scalar-relativistic r2SCAN predicts that an isolated C⁰–Zn⁰ atom pair (lowest-energy state found, classical scattering from the repulsive branch, as a function of c.m. collision energy) (remark: not checked against measurements) has a σ_m at 100 eV of 2.02 Å², a σ_m at 300 eV of 1.12 Å², a σ_m at 1000 eV of 0.533 Å² and a σ_m at 3000 eV of 0.220 Å².
scalar-relativistic PBE0 gives an isolated pair of neutral Zn and Se atoms (lowest electronic state found, classical scattering by the repulsive part of the potential, by centre-of-mass energy) (remark: not checked against measurements) a σ_m at 100 eV of 3.67 Å², a σ_m at 300 eV of 2.34 Å², a σ_m at 1000 eV of 1.32 Å² and a σ_m at 3000 eV of 0.678 Å².